Relaxed structures from a DFT study of Mg at the coherent interface of Cu(111) with two sheets of h-BN

They can include metastable forms and reference structures, such as a clean host or a free molecule. Learned potentials proposed many of the starting structures, and made any amorphous part.

A slab (B24Cu83MgN24), relaxed in r2SCAN+rVV10 with the first 36 atoms held:
132
Lattice="7.5523 4.3603 0 -7.5523 4.3603 0 0 0 31.69" pbc="T T F"
B -1.234 2.165 9.799
B 1.283 2.165 9.799
N -2.493 2.891 9.792
N 0.024 2.891 9.792
N 2.542 2.891 9.792
B -5.011 4.345 9.799
B -2.493 4.345 9.799
B 0.024 4.345 9.799
B 2.542 4.345 9.799
B 5.059 4.345 9.799
N -6.269 5.071 9.792
N -3.752 5.072 9.792
N -1.234 5.072 9.792
N 1.283 5.072 9.792
N 3.801 5.072 9.792
N 6.318 5.072 9.792
B -3.752 6.525 9.799
B -1.234 6.525 9.799
B 1.283 6.525 9.799
B 3.801 6.525 9.799
N -2.493 7.251 9.792
N 0.024 7.252 9.792
N 2.542 7.252 9.792
B 0.024 8.705 9.799
Cu -2.493 2.891 12.914
Cu 0.024 2.891 12.914
Cu 2.542 2.891 12.914
Cu -6.269 5.071 12.914
Cu -3.752 5.072 12.914
Cu -1.234 5.072 12.914
Cu 1.283 5.072 12.914
Cu 3.801 5.072 12.914
Cu 6.318 5.072 12.914
Cu -2.493 7.251 12.914
Cu 0.024 7.252 12.914
Cu 2.542 7.252 12.914
B -1.233 0.713 6.504
N -3.75 2.167 6.502
N -1.233 2.167 6.502
N 1.285 2.167 6.502
B -5.009 2.893 6.504
B -2.491 2.894 6.504
B 0.026 2.894 6.504
B 2.543 2.893 6.504
N -7.526 4.347 6.502
N -5.009 4.347 6.502
N -2.491 4.347 6.502
N 0.026 4.347 6.502
N 2.543 4.347 6.502
N 5.061 4.347 6.502
B -6.268 5.074 6.504
B -3.75 5.074 6.504
B -1.233 5.074 6.504
B 1.285 5.074 6.504
B 3.802 5.074 6.504
N -3.75 6.527 6.502
N -1.233 6.527 6.502
N 1.285 6.527 6.502
B -2.492 7.254 6.504
B 0.026 7.254 6.504
Cu -1.235 2.165 14.946
Cu 1.283 2.165 14.948
Cu -5.011 4.345 14.947
Cu -2.493 4.345 14.946
Cu 0.025 4.345 14.948
Cu 2.542 4.345 14.948
Cu 5.059 4.344 14.948
Cu -3.752 6.524 14.946
Cu -1.234 6.525 14.948
Cu 1.284 6.526 14.946
Cu 3.8 6.525 14.947
Cu 0.024 8.705 14.948
Cu -2.488 1.44 16.996
Cu 0.026 1.443 16.996
Cu -6.264 3.622 16.997
Cu -3.746 3.621 16.994
Cu -1.229 3.622 16.996
Cu 1.288 3.621 17.001
Cu 3.806 3.617 16.996
Cu -5.006 5.801 16.996
Cu -2.487 5.801 16.996
Cu 0.033 5.803 16.996
Cu 2.547 5.801 16.997
Cu -1.229 7.982 17.001
Cu -6.273 5.079 19.046
Cu -1.221 5.079 19.045
Cu 3.805 5.064 19.046
Cu -1.234 0.716 19.06
Cu -5.005 2.894 19.051
Cu -2.489 2.894 19.051
Cu 0.025 2.897 19.059
Cu 2.546 2.889 19.059
Cu -3.747 5.074 19.051
Cu 1.292 5.076 19.059
Cu -2.488 7.249 19.06
Cu 0.033 7.257 19.059
Cu -1.242 2.173 21.127
Cu 1.276 2.17 21.115
Cu 2.547 4.336 21.115
Cu 5.06 4.337 21.115
Cu -7.533 4.353 21.115
Cu -5.028 4.358 21.093
Cu -2.468 4.359 21.093
Cu 0.036 4.354 21.115
Cu -3.748 6.514 21.127
Cu -1.221 6.531 21.115
Cu 1.297 6.533 21.127
Cu 3.804 6.504 21.093
Cu 0.038 1.441 23.176
Cu 2.534 1.482 23.183
Mg -3.743 3.623 23.235
Cu -1.183 3.62 23.183
Cu 1.292 3.623 23.173
Cu 3.81 3.628 23.176
Cu -2.466 5.842 23.183
Cu 0.029 5.801 23.176
Cu 2.525 5.769 23.182
Cu 5.093 5.769 23.183
Cu -1.226 7.984 23.173
Cu 1.249 7.978 23.182
Cu -1.21 0.71 25.224
Cu 0.047 2.887 25.224
Cu 2.553 2.913 25.224
Cu -6.243 5.066 25.215
Cu -1.243 5.067 25.216
Cu 1.277 5.07 25.224
Cu 3.809 5.097 25.214
Cu 0.02 7.247 25.225
Cu -2.486 7.274 25.225
Cu -2.458 2.882 25.322
Cu -3.742 5.106 25.322
Cu 2.525 7.242 25.322

A slab (B24Cu84MgN24), relaxed in r2SCAN+rVV10 with the first 36 atoms held:
133
Lattice="7.5523 4.3603 0 -7.5523 4.3603 0 0 0 31.69" pbc="T T F"
B -1.234 2.165 9.799
B 1.283 2.165 9.799
N -2.493 2.891 9.792
N 0.024 2.891 9.792
N 2.542 2.891 9.792
B -5.011 4.345 9.799
B -2.493 4.345 9.799
B 0.024 4.345 9.799
B 2.542 4.345 9.799
B 5.059 4.345 9.799
N -6.269 5.071 9.792
N -3.752 5.072 9.792
N -1.234 5.072 9.792
N 1.283 5.072 9.792
N 3.801 5.072 9.792
N 6.318 5.072 9.792
B -3.752 6.525 9.799
B -1.234 6.525 9.799
B 1.283 6.525 9.799
B 3.801 6.525 9.799
N -2.493 7.251 9.792
N 0.024 7.252 9.792
N 2.542 7.252 9.792
B 0.024 8.705 9.799
Cu -2.493 2.891 12.914
Cu 0.024 2.891 12.914
Cu 2.542 2.891 12.914
Cu -6.269 5.071 12.914
Cu -3.752 5.072 12.914
Cu -1.234 5.072 12.914
Cu 1.283 5.072 12.914
Cu 3.801 5.072 12.914
Cu 6.318 5.072 12.914
Cu -2.493 7.251 12.914
Cu 0.024 7.252 12.914
Cu 2.542 7.252 12.914
N -1.234 2.162 6.5
N 1.283 2.162 6.5
B -2.493 2.889 6.502
B 0.024 2.889 6.502
B 2.542 2.889 6.502
N -5.011 4.342 6.5
N -2.493 4.342 6.5
N 0.024 4.342 6.5
N 2.542 4.342 6.5
N 5.059 4.342 6.5
B -6.269 5.069 6.502
B -3.752 5.069 6.502
B -1.234 5.069 6.502
B 1.283 5.069 6.502
B 3.8 5.069 6.502
B 6.318 5.069 6.502
N -3.752 6.522 6.5
N -1.234 6.522 6.5
N 1.283 6.522 6.5
N 3.8 6.522 6.5
B -2.493 7.249 6.502
B 0.024 7.249 6.502
B 2.542 7.249 6.502
N 0.024 8.702 6.5
Cu -1.234 2.165 14.949
Cu 1.284 2.165 14.949
Cu -5.011 4.346 14.948
Cu -2.493 4.346 14.948
Cu 0.025 4.344 14.948
Cu 2.543 4.346 14.949
Cu 5.061 4.346 14.948
Cu -3.751 6.526 14.949
Cu -1.234 6.525 14.949
Cu 1.284 6.525 14.948
Cu 3.8 6.526 14.949
Cu 0.025 8.705 14.949
Cu -2.489 1.442 16.998
Cu 0.03 1.441 16.995
Cu -6.263 3.62 16.998
Cu -3.748 3.623 16.999
Cu -1.23 3.623 16.998
Cu 1.29 3.623 16.998
Cu 3.808 3.623 16.999
Cu -5.003 5.802 16.998
Cu -2.487 5.802 17.003
Cu 0.03 5.799 16.999
Cu 2.547 5.802 17.003
Cu -1.228 7.98 16.998
Cu -1.229 0.714 19.048
Cu 0.03 2.895 19.049
Cu -6.263 5.074 19.049
Cu -5.006 2.895 19.062
Cu -2.492 2.897 19.054
Cu 2.551 2.897 19.053
Cu -3.748 5.076 19.062
Cu -1.229 5.073 19.062
Cu 1.289 5.073 19.062
Cu 3.807 5.075 19.061
Cu -2.486 7.256 19.061
Cu 0.03 7.25 19.054
Cu -3.749 2.171 21.121
Cu -1.233 2.17 21.097
Cu 1.292 2.17 21.096
Cu -7.523 4.344 21.096
Cu -5.008 4.35 21.118
Cu -2.492 4.348 21.121
Cu 0.03 4.344 21.118
Cu 2.551 4.348 21.121
Cu 5.068 4.35 21.118
Cu -3.745 6.532 21.121
Cu -1.228 6.525 21.121
Cu 1.286 6.525 21.121
Cu 0.035 1.444 23.125
Cu -2.482 1.451 23.162
Cu -6.265 3.621 23.163
Cu -3.744 3.625 23.182
Cu -1.23 3.62 23.164
Cu 1.298 3.62 23.163
Cu 3.814 3.626 23.181
Cu -5.001 5.811 23.162
Cu -2.483 5.804 23.175
Cu 0.034 5.801 23.183
Cu 2.552 5.804 23.175
Cu -1.218 7.982 23.162
Cu -4.997 2.894 25.217
Cu -2.47 2.89 25.24
Cu 0.035 2.921 25.18
Cu 2.54 2.89 25.237
Cu -6.237 5.065 25.177
Cu -3.737 5.075 25.216
Cu -1.225 5.082 25.217
Cu 1.293 5.083 25.216
Cu 3.806 5.076 25.215
Cu 6.307 5.065 25.177
Cu -2.487 7.255 25.215
Cu 0.034 7.273 25.241
Mg 0.035 1.436 27.241

A slab (B24Cu84MgN24), relaxed in r2SCAN+rVV10 with the first 36 atoms held:
133
Lattice="7.5523 4.3603 0 -7.5523 4.3603 0 0 0 31.69" pbc="T T F"
B -1.234 2.165 9.799
B 1.283 2.165 9.799
N -2.493 2.891 9.792
N 0.024 2.891 9.792
N 2.542 2.891 9.792
B -5.011 4.345 9.799
B -2.493 4.345 9.799
B 0.024 4.345 9.799
B 2.542 4.345 9.799
B 5.059 4.345 9.799
N -6.269 5.071 9.792
N -3.752 5.072 9.792
N -1.234 5.072 9.792
N 1.283 5.072 9.792
N 3.801 5.072 9.792
N 6.318 5.072 9.792
B -3.752 6.525 9.799
B -1.234 6.525 9.799
B 1.283 6.525 9.799
B 3.801 6.525 9.799
N -2.493 7.251 9.792
N 0.024 7.252 9.792
N 2.542 7.252 9.792
B 0.024 8.705 9.799
Cu -2.493 2.891 12.914
Cu 0.024 2.891 12.914
Cu 2.542 2.891 12.914
Cu -6.269 5.071 12.914
Cu -3.752 5.072 12.914
Cu -1.234 5.072 12.914
Cu 1.283 5.072 12.914
Cu 3.801 5.072 12.914
Cu 6.318 5.072 12.914
Cu -2.493 7.251 12.914
Cu 0.024 7.252 12.914
Cu 2.542 7.252 12.914
Mg 1.32 0.965 2.903
N -1.234 2.165 6.502
N 1.284 2.165 6.517
B -2.493 2.891 6.501
B 0.024 2.892 6.508
B 2.543 2.892 6.509
N -5.01 4.345 6.513
N -2.493 4.345 6.499
N 0.025 4.345 6.5
N 2.542 4.345 6.5
N 5.06 4.345 6.499
B -6.269 5.071 6.518
B -3.751 5.072 6.507
B -1.234 5.071 6.5
B 1.284 5.071 6.502
B 3.801 5.071 6.5
B 6.318 5.072 6.506
N -3.751 6.525 6.502
N -1.234 6.525 6.499
N 1.284 6.525 6.501
N 3.801 6.525 6.499
B -2.492 7.252 6.501
B 0.025 7.251 6.506
B 2.542 7.251 6.506
N 0.025 8.705 6.513
Cu -1.234 2.165 14.948
Cu 1.283 2.165 14.948
Cu -5.011 4.345 14.948
Cu -2.493 4.345 14.948
Cu 0.024 4.345 14.948
Cu 2.542 4.345 14.948
Cu 5.059 4.345 14.948
Cu -3.752 6.525 14.948
Cu -1.234 6.525 14.948
Cu 1.283 6.525 14.948
Cu 3.8 6.525 14.948
Cu 0.024 8.705 14.948
Cu -2.488 1.441 16.999
Cu 0.03 1.441 16.999
Cu -6.264 3.621 16.999
Cu -3.746 3.621 16.999
Cu -1.229 3.621 16.999
Cu 1.288 3.621 16.999
Cu 3.806 3.621 16.999
Cu -5.005 5.802 16.999
Cu -2.488 5.801 16.999
Cu 0.03 5.802 16.999
Cu 2.547 5.801 16.999
Cu -1.229 7.982 16.999
Cu -1.231 0.713 19.056
Cu -5.007 2.894 19.056
Cu -2.489 2.894 19.056
Cu 0.028 2.894 19.056
Cu 2.545 2.894 19.056
Cu -6.266 5.074 19.056
Cu -3.748 5.074 19.056
Cu -1.231 5.074 19.056
Cu 1.287 5.074 19.056
Cu 3.804 5.074 19.056
Cu -2.489 7.254 19.056
Cu 0.028 7.254 19.056
Cu -3.748 2.167 21.113
Cu -1.231 2.167 21.113
Cu 1.287 2.167 21.113
Cu -7.524 4.347 21.113
Cu -5.007 4.347 21.113
Cu -2.489 4.347 21.113
Cu 0.028 4.347 21.113
Cu 2.546 4.347 21.113
Cu 5.063 4.347 21.113
Cu -3.748 6.527 21.113
Cu -1.231 6.527 21.113
Cu 1.287 6.527 21.113
Cu -2.484 1.443 23.164
Cu 0.033 1.443 23.164
Cu -6.26 3.623 23.164
Cu -3.743 3.623 23.164
Cu -1.225 3.623 23.164
Cu 1.292 3.623 23.164
Cu 3.809 3.623 23.164
Cu -5.002 5.804 23.164
Cu -2.484 5.804 23.164
Cu 0.033 5.804 23.164
Cu 2.551 5.804 23.164
Cu -1.225 7.984 23.164
Cu -1.226 0.716 25.203
Cu -5.002 2.896 25.203
Cu -2.485 2.896 25.203
Cu 0.033 2.896 25.203
Cu 2.55 2.896 25.203
Cu -6.261 5.076 25.203
Cu -3.744 5.076 25.203
Cu -1.226 5.076 25.203
Cu 1.291 5.076 25.203
Cu 3.809 5.076 25.203
Cu -2.485 7.257 25.203
Cu 0.033 7.257 25.203

A slab (B24Cu84MgN24), relaxed in r2SCAN+rVV10 with the first 36 atoms held:
133
Lattice="7.5523 4.3603 0 -7.5523 4.3603 0 0 0 31.69" pbc="T T F"
B -1.234 2.165 9.799
B 1.283 2.165 9.799
N -2.493 2.891 9.792
N 0.024 2.891 9.792
N 2.542 2.891 9.792
B -5.011 4.345 9.799
B -2.493 4.345 9.799
B 0.024 4.345 9.799
B 2.542 4.345 9.799
B 5.059 4.345 9.799
N -6.269 5.071 9.792
N -3.752 5.072 9.792
N -1.234 5.072 9.792
N 1.283 5.072 9.792
N 3.801 5.072 9.792
N 6.318 5.072 9.792
B -3.752 6.525 9.799
B -1.234 6.525 9.799
B 1.283 6.525 9.799
B 3.801 6.525 9.799
N -2.493 7.251 9.792
N 0.024 7.252 9.792
N 2.542 7.252 9.792
B 0.024 8.705 9.799
Cu -2.493 2.891 12.914
Cu 0.024 2.891 12.914
Cu 2.542 2.891 12.914
Cu -6.269 5.071 12.914
Cu -3.752 5.072 12.914
Cu -1.234 5.072 12.914
Cu 1.283 5.072 12.914
Cu 3.801 5.072 12.914
Cu 6.318 5.072 12.914
Cu -2.493 7.251 12.914
Cu 0.024 7.252 12.914
Cu 2.542 7.252 12.914
Mg -3.766 3.606 2.914
N -1.236 2.165 6.503
N 1.282 2.165 6.499
B -2.494 2.891 6.512
B 0.023 2.892 6.501
B 2.54 2.891 6.501
N -5.012 4.345 6.513
N -2.494 4.345 6.513
N 0.023 4.345 6.499
N 2.541 4.345 6.499
N 5.058 4.345 6.499
B -6.271 5.072 6.505
B -3.753 5.072 6.512
B -1.235 5.072 6.505
B 1.282 5.072 6.501
B 3.799 5.071 6.505
B 6.317 5.072 6.501
N -3.753 6.525 6.503
N -1.235 6.525 6.499
N 1.282 6.525 6.503
N 3.799 6.525 6.513
B -2.494 7.252 6.501
B 0.023 7.252 6.501
B 2.54 7.252 6.512
N 0.023 8.705 6.499
Cu -1.234 2.165 14.948
Cu 1.283 2.165 14.948
Cu -5.011 4.345 14.948
Cu -2.493 4.345 14.948
Cu 0.024 4.345 14.948
Cu 2.542 4.345 14.948
Cu 5.059 4.345 14.948
Cu -3.752 6.525 14.948
Cu -1.234 6.525 14.948
Cu 1.283 6.525 14.948
Cu 3.8 6.525 14.948
Cu 0.024 8.705 14.948
Cu -2.488 1.441 16.999
Cu 0.03 1.441 16.999
Cu -6.264 3.621 16.999
Cu -3.746 3.621 16.999
Cu -1.229 3.622 16.999
Cu 1.288 3.621 16.999
Cu 3.806 3.621 16.999
Cu -5.005 5.802 16.999
Cu -2.488 5.802 16.999
Cu 0.03 5.802 16.999
Cu 2.547 5.802 16.999
Cu -1.229 7.982 16.999
Cu -1.231 0.714 19.056
Cu -5.007 2.894 19.056
Cu -2.489 2.894 19.056
Cu 0.028 2.894 19.056
Cu 2.546 2.894 19.056
Cu -6.266 5.074 19.056
Cu -3.748 5.074 19.056
Cu -1.231 5.074 19.056
Cu 1.287 5.074 19.056
Cu 3.804 5.074 19.056
Cu -2.489 7.254 19.056
Cu 0.028 7.254 19.056
Cu -3.748 2.167 21.113
Cu -1.23 2.167 21.113
Cu 1.287 2.167 21.113
Cu -7.524 4.347 21.113
Cu -5.007 4.347 21.113
Cu -2.489 4.347 21.113
Cu 0.028 4.347 21.113
Cu 2.546 4.347 21.113
Cu 5.063 4.347 21.113
Cu -3.748 6.528 21.113
Cu -1.23 6.528 21.113
Cu 1.287 6.527 21.113
Cu -2.484 1.443 23.164
Cu 0.033 1.443 23.164
Cu -6.26 3.624 23.164
Cu -3.743 3.624 23.164
Cu -1.225 3.624 23.164
Cu 1.292 3.624 23.164
Cu 3.81 3.624 23.164
Cu -5.001 5.804 23.164
Cu -2.484 5.804 23.164
Cu 0.033 5.804 23.164
Cu 2.551 5.804 23.164
Cu -1.225 7.984 23.164
Cu -1.226 0.716 25.203
Cu -5.002 2.896 25.203
Cu -2.485 2.896 25.203
Cu 0.033 2.896 25.203
Cu 2.55 2.896 25.203
Cu -6.261 5.077 25.203
Cu -3.743 5.077 25.203
Cu -1.226 5.077 25.203
Cu 1.292 5.077 25.203
Cu 3.809 5.077 25.203
Cu -2.485 7.257 25.203
Cu 0.033 7.257 25.203

A slab (B24Cu84MgN24), relaxed in r2SCAN+rVV10 with the first 36 atoms held:
133
Lattice="7.5523 4.3603 0 -7.5523 4.3603 0 0 0 31.69" pbc="T T F"
B -1.234 2.165 9.799
B 1.283 2.165 9.799
N -2.493 2.891 9.792
N 0.024 2.891 9.792
N 2.542 2.891 9.792
B -5.011 4.345 9.799
B -2.493 4.345 9.799
B 0.024 4.345 9.799
B 2.542 4.345 9.799
B 5.059 4.345 9.799
N -6.269 5.071 9.792
N -3.752 5.072 9.792
N -1.234 5.072 9.792
N 1.283 5.072 9.792
N 3.801 5.072 9.792
N 6.318 5.072 9.792
B -3.752 6.525 9.799
B -1.234 6.525 9.799
B 1.283 6.525 9.799
B 3.801 6.525 9.799
N -2.493 7.251 9.792
N 0.024 7.252 9.792
N 2.542 7.252 9.792
B 0.024 8.705 9.799
Cu -2.493 2.891 12.914
Cu 0.024 2.891 12.914
Cu 2.542 2.891 12.914
Cu -6.269 5.071 12.914
Cu -3.752 5.072 12.914
Cu -1.234 5.072 12.914
Cu 1.283 5.072 12.914
Cu 3.801 5.072 12.914
Cu 6.318 5.072 12.914
Cu -2.493 7.251 12.914
Cu 0.024 7.252 12.914
Cu 2.542 7.252 12.914
Mg -1.279 7.965 2.912
B -1.235 0.712 6.511
N -1.235 2.165 6.502
N 1.283 2.165 6.498
B -2.494 2.892 6.5
B 0.024 2.892 6.5
B 2.542 2.892 6.5
N -5.011 4.345 6.498
N -2.493 4.345 6.498
N 0.024 4.345 6.498
N 2.541 4.345 6.498
N 5.059 4.345 6.513
B -6.269 5.072 6.504
B -3.752 5.072 6.5
B -1.235 5.071 6.504
B 1.283 5.072 6.5
B 3.799 5.072 6.505
N -3.752 6.525 6.502
N -1.235 6.525 6.512
N 1.283 6.525 6.502
N 3.8 6.525 6.498
B -2.494 7.252 6.512
B 0.025 7.252 6.511
B 2.541 7.252 6.5
N 0.024 8.705 6.511
Cu -1.234 2.165 14.948
Cu 1.283 2.165 14.948
Cu -5.011 4.345 14.948
Cu -2.493 4.345 14.948
Cu 0.024 4.345 14.948
Cu 2.542 4.345 14.948
Cu 5.059 4.345 14.948
Cu -3.752 6.525 14.948
Cu -1.234 6.525 14.948
Cu 1.283 6.525 14.948
Cu 3.8 6.525 14.948
Cu 0.024 8.705 14.948
Cu -2.488 1.441 16.999
Cu 0.03 1.441 16.999
Cu -6.264 3.621 16.999
Cu -3.746 3.622 16.999
Cu -1.229 3.622 16.999
Cu 1.289 3.622 16.999
Cu 3.806 3.622 16.999
Cu -5.005 5.802 16.999
Cu -2.488 5.802 16.999
Cu 0.03 5.802 16.999
Cu 2.547 5.802 16.999
Cu -1.229 7.982 16.999
Cu -1.231 0.714 19.056
Cu -5.007 2.894 19.056
Cu -2.489 2.894 19.056
Cu 0.028 2.894 19.056
Cu 2.546 2.894 19.056
Cu -6.265 5.074 19.056
Cu -3.748 5.074 19.056
Cu -1.23 5.074 19.056
Cu 1.287 5.074 19.056
Cu 3.804 5.074 19.056
Cu -2.489 7.254 19.056
Cu 0.028 7.254 19.056
Cu -3.748 2.167 21.113
Cu -1.23 2.167 21.113
Cu 1.287 2.167 21.113
Cu -7.524 4.347 21.113
Cu -5.006 4.347 21.113
Cu -2.489 4.347 21.113
Cu 0.028 4.347 21.113
Cu 2.546 4.347 21.113
Cu 5.063 4.347 21.113
Cu -3.748 6.528 21.113
Cu -1.23 6.528 21.113
Cu 1.287 6.528 21.113
Cu -2.484 1.443 23.164
Cu 0.034 1.444 23.164
Cu -6.26 3.624 23.164
Cu -3.743 3.624 23.164
Cu -1.225 3.624 23.164
Cu 1.292 3.624 23.164
Cu 3.81 3.624 23.164
Cu -5.001 5.804 23.164
Cu -2.484 5.804 23.164
Cu 0.034 5.804 23.164
Cu 2.551 5.804 23.164
Cu -1.225 7.984 23.164
Cu -1.226 0.716 25.203
Cu -5.002 2.897 25.203
Cu -2.484 2.897 25.203
Cu 0.033 2.897 25.203
Cu 2.55 2.897 25.203
Cu -6.261 5.077 25.203
Cu -3.743 5.077 25.203
Cu -1.226 5.077 25.203
Cu 1.292 5.077 25.203
Cu 3.809 5.077 25.203
Cu -2.485 7.257 25.203
Cu 0.033 7.257 25.203

A slab (B24Cu84MgN24), relaxed in r2SCAN+rVV10 with the first 36 atoms held:
133
Lattice="7.5523 4.3603 0 -7.5523 4.3603 0 0 0 31.69" pbc="T T F"
B -1.234 2.165 9.799
B 1.283 2.165 9.799
N -2.493 2.891 9.792
N 0.024 2.891 9.792
N 2.542 2.891 9.792
B -5.011 4.345 9.799
B -2.493 4.345 9.799
B 0.024 4.345 9.799
B 2.542 4.345 9.799
B 5.059 4.345 9.799
N -6.269 5.071 9.792
N -3.752 5.072 9.792
N -1.234 5.072 9.792
N 1.283 5.072 9.792
N 3.801 5.072 9.792
N 6.318 5.072 9.792
B -3.752 6.525 9.799
B -1.234 6.525 9.799
B 1.283 6.525 9.799
B 3.801 6.525 9.799
N -2.493 7.251 9.792
N 0.024 7.252 9.792
N 2.542 7.252 9.792
B 0.024 8.705 9.799
Cu -2.493 2.891 12.914
Cu 0.024 2.891 12.914
Cu 2.542 2.891 12.914
Cu -6.269 5.071 12.914
Cu -3.752 5.072 12.914
Cu -1.234 5.072 12.914
Cu 1.283 5.072 12.914
Cu 3.801 5.072 12.914
Cu 6.318 5.072 12.914
Cu -2.493 7.251 12.914
Cu 0.024 7.252 12.914
Cu 2.542 7.252 12.914
Mg 0.049 1.516 2.912
B -1.229 0.712 6.51
N -3.746 2.166 6.498
N -1.229 2.166 6.512
N 1.289 2.166 6.512
B -5.005 2.892 6.5
B -2.488 2.893 6.504
B 0.03 2.893 6.511
B 2.548 2.893 6.504
N -7.522 4.346 6.51
N -5.005 4.346 6.501
N -2.487 4.346 6.498
N 0.03 4.346 6.502
N 2.548 4.346 6.498
N 5.065 4.346 6.501
B -6.263 5.072 6.51
B -3.746 5.073 6.5
B -1.229 5.073 6.5
B 1.289 5.073 6.5
B 3.806 5.073 6.5
N -3.746 6.526 6.498
N -1.228 6.526 6.497
N 1.289 6.526 6.498
B -2.487 7.253 6.5
B 0.03 7.252 6.503
Cu -1.234 2.165 14.948
Cu 1.283 2.165 14.948
Cu -5.011 4.345 14.948
Cu -2.493 4.345 14.948
Cu 0.024 4.345 14.948
Cu 2.542 4.345 14.948
Cu 5.059 4.345 14.948
Cu -3.752 6.525 14.948
Cu -1.234 6.525 14.948
Cu 1.283 6.525 14.948
Cu 3.801 6.525 14.948
Cu 0.024 8.705 14.948
Cu -2.488 1.441 16.999
Cu 0.03 1.441 16.999
Cu -6.264 3.621 16.999
Cu -3.746 3.621 16.999
Cu -1.229 3.621 16.999
Cu 1.289 3.621 16.999
Cu 3.806 3.621 16.999
Cu -5.005 5.802 16.999
Cu -2.487 5.802 16.999
Cu 0.03 5.802 16.999
Cu 2.547 5.802 16.999
Cu -1.229 7.982 16.999
Cu -1.23 0.714 19.056
Cu -5.007 2.894 19.056
Cu -2.489 2.894 19.056
Cu 0.028 2.894 19.056
Cu 2.546 2.894 19.056
Cu -6.265 5.074 19.056
Cu -3.748 5.074 19.056
Cu -1.23 5.074 19.056
Cu 1.287 5.074 19.056
Cu 3.804 5.074 19.056
Cu -2.489 7.254 19.056
Cu 0.028 7.254 19.056
Cu -3.748 2.167 21.113
Cu -1.23 2.167 21.113
Cu 1.287 2.167 21.113
Cu -7.524 4.347 21.113
Cu -5.006 4.347 21.113
Cu -2.489 4.347 21.113
Cu 0.028 4.347 21.113
Cu 2.546 4.347 21.113
Cu 5.063 4.347 21.113
Cu -3.748 6.528 21.113
Cu -1.23 6.528 21.113
Cu 1.287 6.528 21.113
Cu -2.484 1.443 23.164
Cu 0.034 1.444 23.164
Cu -6.26 3.624 23.164
Cu -3.742 3.624 23.164
Cu -1.225 3.624 23.164
Cu 1.292 3.624 23.164
Cu 3.81 3.624 23.164
Cu -5.001 5.804 23.164
Cu -2.484 5.804 23.164
Cu 0.034 5.804 23.164
Cu 2.551 5.804 23.164
Cu -1.225 7.984 23.164
Cu -1.226 0.716 25.203
Cu -5.002 2.896 25.203
Cu -2.484 2.897 25.203
Cu 0.033 2.896 25.203
Cu 2.55 2.897 25.203
Cu -6.261 5.077 25.203
Cu -3.743 5.077 25.203
Cu -1.226 5.077 25.203
Cu 1.292 5.077 25.203
Cu 3.809 5.077 25.203
Cu -2.484 7.257 25.203
Cu 0.033 7.257 25.203
